DFT results

WSiO₄ (#113) by HSE06@PBE → theoretical band gap Eg 0.97 eV
TaS₂, 2D sheet by r2SCAN (remark: without LO-TO splitting) → ω_max(Γ) 398 cm-1